- intermetallic Co<sub>2</sub>FeSn<sub>3</sub> in Cmmm: DFT (PBEsol) (remark: not the ground state; without LO-TO splitting) maximum zone-center phonon frequency (no LO-TO splitting) 274 1/cm
- scandium indium oxide Sc<sub>3</sub>InO in Pm-3m: MACE-MPA-0 (machine-learned potential) (remark: without LO-TO splitting) maximum zone-center phonon frequency (no LO-TO splitting) 362 1/cm
- BiTeF in P6<sub>3</sub>mc: DFT (PBEsol) (remark: without LO-TO splitting) maximum zone-center phonon frequency (no LO-TO splitting) 212 1/cm
- MgCu2Zn2O5 in R3m: DFT (PBEsol) (remark: without LO-TO splitting) maximum zone-center phonon frequency (no LO-TO splitting) 572 1/cm
- Al5N2P2As in R3m: PET-OMat-S (machine-learned potential) (remark: without LO-TO splitting) maximum zone-center phonon frequency (no LO-TO splitting) 688 1/cm
- tin lead selenide Sn<sub>4</sub>PbSe<sub>5</sub> in I4/m, at a pressure of 8 GPa: r2SCAN meta-GGA (remark: without LO-TO splitting) maximum zone-center phonon frequency (no LO-TO splitting) 155 1/cm
- In<sub>4</sub>PAs<sub>2</sub>Sb in P-42m: r2SCAN meta-GGA (remark: without LO-TO splitting) maximum zone-center phonon frequency (no LO-TO splitting) 287 1/cm
- ZnAlPO in Pca2<sub>1</sub>: SevenNet-l3i5 (machine-learned potential) (remark: without LO-TO splitting) maximum zone-center phonon frequency (no LO-TO splitting) 586 1/cm